Simulation summary

Crystal  Space group  Method  Remark  Magnetic moment per atom [Bohr magnetons per atom]
Th4Ru7Sb6  Im-3m  r2SCAN+rVV10  -  0.00
Co3Ga  Fm-3m  r²SCAN  -  1.25
Na2Ni(CN)4·3H2O  P-1  r²SCAN  -  0.00
NiS4Tb5  C2/m  r²SCAN  4f moments left out  0.00
BaO4Y2  Pnma  r²SCAN  -  0.00
FeVTe2  P21/c  r2SCAN+rVV10  the magnetic order is undecided  0.00
Sc2SnC  P63/mmc  r²SCAN  -  0.00
C5Ti6  C2/m  DFT-LDA  -  0.00
Pt5Sn2  P4/mmm  r²SCAN  -  0.00
As2Bi4Se3  P-3m1  vdW-DF3-opt2  -  0.00
N2TlY3  P6_3/mmc  r²SCAN  -  0.00
Ba(SCN)Cl  P21/m  HSEsol  -  0.00